Computed values

With HSE06 on r2SCAN geometries, we obtain for an O atom (bonded to 1 In and 2 Ga; 2.60 Å from the defect) at an O vacancy with one H 2.1 Å away (charge -1; as H on metal; the missing O was bonded to 1 In and 2 Ga; the metals nearest to the vacant site are Ga at 1.6 Å, Ga at 1.6 Å, In at 2.3 Å, Ga at 3.5 Å and Ga at 3.8 Å) in amorphous indium gallium zinc oxide with an atomic ratio of In:Ga:Zn = 2:3:1 (remark: such values missed their lab check; a learned potential made the glass; metals trap two of the electrons, and in HSE06 such forms are almost never as stable as charge +1) an electric quadrupole coupling constant C_Q of the O-17 nucleus of 4.69 MHz. Calculations on an O atom (bonded to 4 In; 2.70 Å from the defect) at an O vacancy (charge +2; the missing O was bonded to 4 In; nearest metals In at 2.4 Å, In at 2.4 Å, In at 2.4 Å, In at 2.5 Å and In at 3.1 Å) in a-In$_2$O$_3$ with r²SCAN (remark: such values missed their lab check; a learned potential made the glass) yield an electric quadrupole coupling constant C_Q of the O-17 nucleus of -3.25 MHz and an asymmetry η$_Q$ of the quadrupole coupling tensor of 0.24. Calculations on an O atom (bonded to 3 Ga; 3.87 Å from the defect) at interstitial H (charge -1; as H on metal; nearest metals Ga at 1.5 Å, Ga at 2.7 Å, Ga at 2.8 Å, Ga at 2.9 Å and Ga at 3.1 Å) in amorphous In-Ga mixed oxide with a molar In-to-Ga ratio of 1:5 with LAK on r2SCAN geometries (remark: such values missed their lab check; a learned potential made the glass; usually not the lowest form at this charge) yield an electric quadrupole coupling constant C_Q of the O-17 nucleus of 5.09 MHz. Calculations on an O atom (bonded to 3 In and 1 Ga at 1.89 to 2.28 Å) in amorphous In-Ga mixed oxide with a molar In-to-Ga ratio of 3:1 (defect-free quenched configuration #6) with r²SCAN (remark: such values missed their lab check; a learned potential made the glass) yield an electric quadrupole coupling constant C_Q of the O-17 nucleus of 1.59 MHz and an asymmetry η$_Q$ of the quadrupole coupling tensor of 0.29. With r²SCAN, we obtain for an O atom (bonded to 2 Ga and 1 Zn; 2.06 Å from the defect) at interstitial H (charge +1; as a hydroxyl; nearest metals Ga at 2.4 Å, Zn at 2.5 Å, Ga at 3.0 Å, Ga at 3.1 Å and Ga at 3.2 Å) in amorphous Ga-Zn mixed oxide with a molar Ga-to-Zn ratio of 5:1 (remark: such values missed their lab check; a learned potential made the glass) an electric quadrupole coupling constant C_Q of the O-17 nucleus of 3.56 MHz and an asymmetry η$_Q$ of the quadrupole coupling tensor of 0.52. Calculations on an O atom (bonded to 2 In and 2 Zn; 3.18 Å from the defect) at an O vacancy with one H 2.5 Å away (charge -1; as H on metal; the missing O was bonded to 4 In; the metals nearest to the vacant site are In at 1.6 Å, In at 1.9 Å, In at 2.4 Å, In at 2.6 Å and Zn at 3.6 Å) in amorphous In-Zn mixed oxide with a molar In-to-Zn ratio of 2:1 with LAK on r2SCAN geometries (remark: such values missed their lab check; a learned potential made the glass; it may ionize in a larger cell; metals trap two of the electrons, and in HSE06 such forms are almost never as stable as charge +1) yield an electric quadrupole coupling constant C_Q of the O-17 nucleus of 1.06 MHz. Calculations on an O atom (bonded to 4 In at 2.13 to 2.30 Å) in amorphous In-Ga-Zn oxide (In:Ga:Zn = 10:1:1) (defect-free, quenched sample 5) with r²SCAN (remark: such values missed their lab check; a learned potential made the glass) yield an electric quadrupole coupling constant C_Q of the O-17 nucleus of -2.29 MHz and an asymmetry η$_Q$ of the quadrupole coupling tensor of 0.16. With r²SCAN, we obtain for an O atom (bonded to 3 In and 1 Zn; 3.24 Å from the defect) at an O vacancy (charge +2; the missing O was bonded to 2 In and 2 Zn; nearest metals Zn at 2.4 Å, In at 2.6 Å, Zn at 2.6 Å, In at 2.7 Å and In at 3.3 Å) in amorphous indium gallium zinc oxide with an atomic ratio of In:Ga:Zn = 5:1:3 (remark: such values missed their lab check; a learned potential made the glass; includes a lasting rearrangement of the glass) an electric quadrupole coupling constant C_Q of the O-17 nucleus of 1.61 MHz and an asymmetry η$_Q$ of the quadrupole coupling tensor of 0.88. With HSE06 on r2SCAN geometries, we obtain for an O atom (bonded to 3 Ga; 2.61 Å from the defect) at interstitial H (charge -1; as H on metal; nearest metals Zn at 1.7 Å, Ga at 1.7 Å, Zn at 2.7 Å, Zn at 3.0 Å and Zn at 3.1 Å) in amorphous Ga-Zn mixed oxide with a molar Ga-to-Zn ratio of 1:2 (remark: such values missed their lab check; a learned potential made the glass; usually not the lowest form at this charge) an electric quadrupole coupling constant C_Q of the O-17 nucleus of 5.38 MHz. With HSE06 on r2SCAN geometries, we obtain for an O atom (bonded to 4 Zn at 1.94 to 2.03 Å) (the higher in coupling of 2 such) in amorphous In-Zn oxide (In:Zn = 1:5) (defect-free, quenched sample 5) (remark: such values missed their lab check; a learned potential made the glass) an electric quadrupole coupling constant C_Q of the O-17 nucleus of -0.99 MHz. Calculations on an O atom (bonded to 3 In and 1 Ga at 2.05 to 2.20 Å) in amorphous indium gallium zinc oxide with an atomic ratio of In:Ga:Zn = 3:2:1 (defect-free quenched configuration #7) with HSE06 on r2SCAN geometries (remark: such values missed their lab check; a learned potential made the glass) yield an electric quadrupole coupling constant C_Q of the O-17 nucleus of -2.04 MHz. Calculations on an O atom (of a hydroxyl; neighbours In at 2.19 Å (which has 5 O), In at 2.19 Å (6 O), In at 2.25 Å (5 O); H at 0.969 Å; 0.97 Å from the defect) at interstitial H (charge +1; as a hydroxyl; nearest metals In at 2.5 Å, In at 2.6 Å, In at 2.7 Å, Ga at 2.7 Å and Zn at 3.0 Å) in amorphous indium gallium zinc oxide with an atomic ratio of In:Ga:Zn = 5:1:6 with HSE06 on r2SCAN geometries (remark: such values missed their lab check; a learned potential made the glass) yield an electric quadrupole coupling constant C_Q of the O-17 nucleus of -5.73 MHz and an asymmetry η$_Q$ of the quadrupole coupling tensor of 0.48. Calculations on an O atom (bonded to 3 In and 1 Zn; 2.62 Å from the defect) at interstitial H (charge -1; as H on metal; nearest metals Zn at 1.6 Å, In at 1.9 Å, Zn at 2.2 Å, In at 3.2 Å and In at 3.2 Å) in amorphous In-Zn mixed oxide with a molar In-to-Zn ratio of 1:1 with LAK on r2SCAN geometries (remark: such values missed their lab check; a learned potential made the glass; usually not the lowest form at this charge) yield an electric quadrupole coupling constant C_Q of the O-17 nucleus of 2.45 MHz. Calculations on an O atom (bonded to 2 Ga and 2 Zn; 2.53 Å from the defect) at interstitial H (charge +1; as a hydroxyl; nearest metals Ga at 2.4 Å, Ga at 2.4 Å, Zn at 2.6 Å, Zn at 2.7 Å and In at 2.8 Å) in amorphous In-Ga-Zn oxide (In:Ga:Zn = 1:2:1) with HSE06 on r2SCAN geometries (remark: such values missed their lab check; a learned potential made the glass; the sign means little, as η is near 1) yield an electric quadrupole coupling constant C_Q of the O-17 nucleus of 1.40 MHz. Calculations on an O atom (bonded to 1 In, 1 Ga and 2 Zn at 1.89 to 2.36 Å) in amorphous indium gallium zinc oxide with an atomic ratio of In:Ga:Zn = 1:3:6 (defect-free quenched configuration #6) with r²SCAN (remark: such values missed their lab check; a learned potential made the glass) yield an electric quadrupole coupling constant C_Q of the O-17 nucleus of 3.42 MHz and an asymmetry η$_Q$ of the quadrupole coupling tensor of 0.64. Calculations on an O atom (bonded to 2 In and 2 Zn; 3.92 Å from the defect) at an O vacancy holding two H (charge +2; as one H on metal and a hydroxyl; the missing O was bonded to 2 In and 2 Zn; nearest metals Zn at 1.9 Å, In at 2.4 Å, Zn at 2.7 Å, In at 2.7 Å and Zn at 3.1 Å) in amorphous In-Zn oxide (In:Zn = 1:2) with r²SCAN (remark: such values missed their lab check; a learned potential made the glass) yield an electric quadrupole coupling constant C_Q of the O-17 nucleus of 0.97 MHz and an asymmetry η$_Q$ of the quadrupole coupling tensor of 0.88. With r²SCAN, we obtain for an O atom (bonded to 2 In and 2 Ga; 3.50 Å from the defect) at interstitial H (charge -1; as a hydroxyl; nearest metals In at 2.5 Å, In at 2.5 Å, Zn at 2.5 Å, In at 2.8 Å and In at 3.0 Å) in amorphous indium gallium zinc oxide with an atomic ratio of In:Ga:Zn = 4:1:1 (remark: such values missed their lab check; a learned potential made the glass; metals trap two of the electrons, and in HSE06 such forms are almost never as stable as charge +1; includes a lasting rearrangement of the glass) an electric quadrupole coupling constant C_Q of the O-17 nucleus of -3.13 MHz and an asymmetry η$_Q$ of the quadrupole coupling tensor of 0.65. With r²SCAN, we obtain for an O atom (bonded to 2 In and 1 Ga; 3.43 Å from the defect) at an O vacancy holding one H (charge +1; as H on metal; the missing O was bonded to 2 In and 1 Zn; nearest metals In at 2.1 Å, Zn at 2.5 Å, Zn at 2.6 Å, In at 2.7 Å and Zn at 3.2 Å) in amorphous indium gallium zinc oxide with an atomic ratio of In:Ga:Zn = 2:1:2 (remark: such values missed their lab check; a learned potential made the glass) an electric quadrupole coupling constant C_Q of the O-17 nucleus of 5.24 MHz and an asymmetry η$_Q$ of the quadrupole coupling tensor of 0.43. With r²SCAN, we obtain for an O atom (bonded to 2 In and 1 Zn at 1.95 to 2.09 Å) in amorphous In-Zn mixed oxide with a molar In-to-Zn ratio of 5:1 (defect-free quenched configuration #5) (remark: such values missed their lab check; a learned potential made the glass) an electric quadrupole coupling constant C_Q of the O-17 nucleus of 4.50 MHz and an asymmetry η$_Q$ of the quadrupole coupling tensor of 0.19. With LAK on r2SCAN geometries, we obtain for an O atom (bonded to 1 In and 2 Ga; 3.81 Å from the defect) at an O vacancy (charge +2; the missing O was bonded to 3 In and 1 Ga; nearest metals In at 2.0 Å, In at 2.1 Å, Ga at 2.3 Å, In at 2.5 Å and Ga at 3.3 Å) in amorphous In-Ga oxide (In:Ga = 1:1) (remark: such values missed their lab check; a learned potential made the glass) an electric quadrupole coupling constant C_Q of the O-17 nucleus of 4.40 MHz. With HSE06 on r2SCAN geometries, we obtain for an O atom (bonded to 1 In and 3 Zn; 3.42 Å from the defect) at interstitial H (charge -1; as a hydroxyl; nearest metals In at 2.5 Å, Zn at 2.5 Å, Zn at 2.6 Å, Zn at 2.6 Å and Zn at 2.7 Å) in amorphous In-Zn mixed oxide with a molar In-to-Zn ratio of 1:3 (remark: such values missed their lab check; a learned potential made the glass; it may ionize in a larger cell; metals trap two of the electrons, and in HSE06 such forms are almost never as stable as charge +1; includes a lasting rearrangement of the glass; the sign means little, as η is near 1) an electric quadrupole coupling constant C_Q of the O-17 nucleus of 2.72 MHz. Calculations on an O atom (bonded to 4 Zn; 2.75 Å from the defect) at interstitial H (charge -1; as H on metal; nearest metals Zn at 1.6 Å, Zn at 1.6 Å, Zn at 2.8 Å, Zn at 2.9 Å and Zn at 3.2 Å) in amorphous Ga-Zn mixed oxide with a molar Ga-to-Zn ratio of 1:5 with LAK on r2SCAN geometries (remark: such values missed their lab check; a learned potential made the glass; usually not the lowest form at this charge; includes a lasting rearrangement of the glass) yield an electric quadrupole coupling constant C_Q of the O-17 nucleus of -2.51 MHz. With r²SCAN, we obtain for an O atom (bonded to 3 Ga; 3.64 Å from the defect) (the lower in coupling of 2 such) at an O vacancy holding two H (charge +2; as one H on metal and a hydroxyl; the missing O was bonded to 3 Ga; nearest metals Ga at 1.9 Å, Ga at 2.3 Å, Ga at 2.5 Å, Ga at 2.7 Å and Ga at 2.9 Å) in amorphous Ga2O3 (remark: such values missed their lab check; a learned potential made the glass) an electric quadrupole coupling constant C_Q of the O-17 nucleus of 4.80 MHz and an asymmetry η$_Q$ of the quadrupole coupling tensor of 0.47. Calculations on an O atom (bonded to 2 Ga and 1 Zn at 1.86 to 1.98 Å) in amorphous Ga-Zn mixed oxide with a molar Ga-to-Zn ratio of 2:1 (defect-free quenched configuration #7) with r²SCAN (remark: such values missed their lab check; a learned potential made the glass) yield an electric quadrupole coupling constant C_Q of the O-17 nucleus of 6.92 MHz and an asymmetry η$_Q$ of the quadrupole coupling tensor of 0.22.